Computed values

- Cl atom elimination from CF2Cl upon gas-phase electron capture to leave the CF2⁻ anion: PBE0-D3(BJ)//ωB97X-D3(BJ) (remark: not checked against measurements) thermochemical threshold energy at 0 K 2.07 eV